Q: What does HSE06 hybrid DFT give for Sr4CrRuO8 (Cmmm)?
A: The computed Eg is 1.89 eV.

Q: What does r2SCAN+U give for Mn5Nb(PO4)6 (P1)?
A: The Mn 3d orbital occupancy per atom is 5.0, the mean energy of the filled manganese 3d states measured from the valence band edge is -3.22 eV, the Nb 4d orbital occupancy per atom is 2.5, the mean energy of the filled niobium 4d states measured from the valence band edge is -5.83 eV, the P 3p orbital occupancy per atom is 1.0 and the mean energy of the filled phosphorus 3p states measured from the valence band edge is -6.02 eV.

Task: estimate the r2SCAN meta-GGA result for cubic SnCa3N (Pm-3m).
Answer: ΔEf -0.95 eV/atom

Q: What does r2SCAN meta-GGA give for hexagonal GaAu2Sc (P63/mmc)?
A: The unscreened Drude plasma energy is 4.41 eV, the smallest eigenvalue of the unscreened plasma frequency tensor is 3.22 eV, the energy of the lowest-lying plasmon is 12.21 eV, the fraction of incident sunlight absorbed by an opaque specimen is 44 %, the T_lum (film thickness 10 nm) is 31 % and the width of the energy range where the principal components of Re ε differ in sign is 0.00 eV.

Task: estimate the r2SCAN meta-GGA result for hexagonal La10Ge3Te3 (P-62m).
Answer: plasma frequency 2.15 eV, root-mean-square Fermi velocity 3.02 ×10⁵ m/s, product of electrical resistivity ρ and carrier mean free path λ 38.2 ×10⁻¹⁶ Ω m², lowest Drude plasma frequency 1.65 eV, Drude plasma energy (maximum over directions) 2.89 eV and ρ × λ (best axis) 24.7 ×10⁻¹⁶ Ω m²

Task: estimate the r2SCAN meta-GGA result for Rb2Li2SrF7 (C2/m).
Answer: Js 0.069 T

Q: What does r2SCAN meta-GGA give for tetragonal InZn2Rh4V (P4/mmm)?
A: The In 5s orbital occupancy per atom is 1.2, the occupied In 5s band center relative to the Fermi level is -7.07 eV, the In 5p orbital occupancy per atom is 2.4 and the occupied In 5p band center relative to the Fermi level is -4.18 eV.

Q: What does r2SCAN+rVV10 give for RbNaZrS3 (C2/c)?
A: The electron effective mass m* is 1.70 m₀.

Task: estimate the r2SCAN meta-GGA result for tetragonal Ag2BaO2 (I41/amd).
Answer: formation energy relative to the convex hull 17 meV/atom, crystal binding energy relative to isolated atoms 3.97 eV/atom and density 6.90 g/cm³

Q: What does r2SCAN meta-GGA give for Li6NClF2 (C2/m)?
A: The density of states effective mass for electrons is 0.55 m₀, the effective DOS Nc (T = 300 K) is 1e+19 cm^-3, the energy separation to the next conduction band is 1.66 eV, the hole eff. mass is 3.5 m₀, the hole density-of-states effective mass is 4.7 m₀ and the valence-band effective DOS at 300 K is 2.5e+20 cm^-3.

Q: What does r2SCAN meta-GGA give for tetragonal PdNdSb2 (P4/nmm)?
A: The unscreened Drude plasma energy is 4.06 eV, the smallest eigenvalue of the unscreened plasma frequency tensor is 2.38 eV, the energy of the lowest-lying plasmon is 15.28 eV, the Q_LSP (−ε′/ε″) at 633 nm is 0.34, the fraction of incident sunlight absorbed by an opaque specimen is 40 % and the T_lum (film thickness 10 nm) is 39 %.

Q: What does HSE06 hybrid DFT give for monoclinic Pd3BaTe2 (C2/m)?
A: The computed Eg is 0.00 eV.

Q: What does HSE06 hybrid DFT give for trigonal Na2KCl3 (P-3m1)?
A: The computed Eg is 6.43 eV.

Task: estimate the r2SCAN shifted to the HSE06 gap result for monoclinic KHo(SO4)2·H2O (P21/c).
Answer: long-wavelength refractive index 1.60, electronic contribution to the dielectric constant 2.55, n(589 nm) 1.61, zero-frequency electronic birefringence Δn(0) 0.020, optical anisotropy Δn (589 nm) 0.021 and Abbe number 79
In the lab, KHo(SO4)2·H2O (P21/c) shows a refractive index of 1.554 (single crystal, at 488 nm, least principal value, 298 K).

Q: What does r2SCAN meta-GGA give for Cs2Hg(CO3)2 (C2/m)?
A: The O 2p orbital occupancy per atom is 4.8 and the mean energy of the filled oxygen 2p states measured from the valence band edge is -3.56 eV.

Task: estimate the r2SCAN meta-GGA result for tetragonal Au5Pd2Li (I4/mmm).
Answer: principal EFG component Vzz at the Li site 0.01 ×10²¹ V/m², principal EFG component Vzz at the Pd site 2.60 ×10²¹ V/m², electric field gradient asymmetry η at the palladium nucleus 0.80, magnitude of CQ(Pd) 41.6 MHz and highest NQR transition frequency for Pd 11.4 MHz